MACE-MPA-0 (machine-learned potential) predicts that Ga3 In1 N6 Sc2 (Cm) has a formation enthalpy of -0.61 eV per atom.
r2SCAN predicts that Si4GeSn3 (Cm) has a formation enthalpy of 0.20 eV per atom.
AM05 predicts that HfZrO4 (P-4m2) has a formation enthalpy of -3.42 eV per atom.
PBE gives B1 Co4 Lu1 (P6/mmm) a formation enthalpy of -0.33 eV per atom.
PBE+U predicts that V5MnO9F3 (Amm2) has a formation enthalpy of -2.59 eV per atom.
LDA predicts that Cs2 Mg3 N2 Se1 (P6/mmm) (remark: doubtful: it includes the strain energy of another functional's geometry) has a formation enthalpy of -0.43 eV per atom.
r2SCAN predicts that CsKHfF6 (P3m1) (remark: doubtful: it includes the strain energy of another functional's geometry) has a formation enthalpy of -3.68 eV per atom.
SCAN gives In3Ti2AlO9 (P-3m1) (remark: doubtful: it includes the strain energy of another functional's geometry) a formation enthalpy of -2.30 eV per atom.
r2SCAN predicts that As1 P1 S6 V2 (Cm) (remark: doubtful: it includes the strain energy of another functional's geometry) has a formation enthalpy of -0.66 eV per atom.
PBEsol gives Mn3Ru3In2C2 (Pmmm) (remark: not the ground state) a formation enthalpy of -0.01 eV per atom.
PBE predicts that Mo1 Si2 Zr1 (Pmm2) (remark: doubtful: it includes the strain energy of another functional's geometry) has a formation enthalpy of -0.35 eV per atom.
PBE predicts that Cu3 In2 Li1 (P-3m1) has a formation enthalpy of 0.07 eV per atom.
vdW-DF gives Co1 Ni2 Pt1 Ru4 (P4/mmm) (remark: doubtful: it includes the strain energy of another functional's geometry) a formation enthalpy of 0.21 eV per atom.
PBEsol predicts that ordered In0.5Ga0.5N (P-4m2) has a formation enthalpy of -0.24 eV per atom.
MACE-MPA-0 (machine-learned potential) predicts that Co1 Fe1 Ni1 Pt1 (P4/mmm) has a formation enthalpy of -0.09 eV per atom.
PBE gives Ir2Pd2GeSi3 (Pm) a formation enthalpy of -0.54 eV per atom.
PBE predicts that Ge2 Hf1 O8 Sn1 (Cmm2) (remark: doubtful: it includes the strain energy of another functional's geometry) has a formation enthalpy of -1.99 eV per atom.
LDA predicts that ordered Na0.5Li0.5Ga4 (C2/m) (remark: doubtful: it includes the strain energy of another functional's geometry) has a formation enthalpy of -0.14 eV per atom.
PBE gives Ba2ZrTiO6 (Amm2) a formation enthalpy of -3.18 eV per atom.
SevenNet-0 (machine-learned potential) predicts that InGa2P3 (P3m1) has a formation enthalpy of -0.33 eV per atom.
LDA gives Ir3CuAl12 (Pmm2) (remark: doubtful: it includes the strain energy of another functional's geometry) a formation enthalpy of -0.48 eV per atom.
PET-OMat-S (machine-learned potential) predicts that C1 N1 Ti1 W1 (R3m) has a formation enthalpy of -0.70 eV per atom.
PBE predicts that Co1 Ge4 Pt3 (Pm) has a formation enthalpy of -0.41 eV per atom.
SCAN predicts that Hf1 O8 Ti2 W1 (Pmmm) (remark: doubtful: it includes the strain energy of another functional's geometry) has a formation enthalpy of -3.07 eV per atom.